DFT results

- monoclinic BaNi2Fe2N4 [P21/m]: r²SCAN (remark: the magnetic order is undecided) magnetic moment per atom 0.0 μB per atom
- orthorhombic TaOsIr [Pnma]: r²SCAN magnetic moment per atom 0.0 μB per atom
- Mn3Pd [P4/mmm]: r²SCAN magnetic moment per atom 0.0 μB per atom
- Ga(CO3)F [Pna21]: r2SCAN+rVV10 magnetic moment per atom 0.0 μB per atom
- antiperovskite Mn3HgN: r²SCAN magnetic moment per atom 0.7 μB per atom
- cubic barium zirconium oxide: r²SCAN magnetic moment per atom 0.0 μB per atom
- orthorhombic Sr3HfO5 [Pmc21]: r²SCAN magnetic moment per atom 0.0 μB per atom
- monoclinic Cu9Mg8Fe3Sb4O27 [Cm]: r2SCAN+U (remark: the magnetic order is undecided) magnetic moment per atom 0.1 μB per atom
- monoclinic Sc2Ge2Te5 [P21/m]: r2SCAN+rVV10 magnetic moment per atom 0.0 μB per atom
- triclinic Co2Zr2TaN5 [P1]: r2SCAN+rVV10 magnetic moment per atom 0.0 μB per atom
- Sc2NiPt2Si2 [Pbam]: r²SCAN magnetic moment per atom 0.0 μB per atom
- hexagonal BaGe2NbN5 [P63mc]: r²SCAN magnetic moment per atom 0.0 μB per atom